With LDA, we obtain for Cd3Y2O6 [R3m, rhombohedral] a calculated band gap of 0.95 eV.
With rVV10, we obtain for C7Br9N [Fdd2, orthorhombic] an energy of formation of 0.04 eV/atom.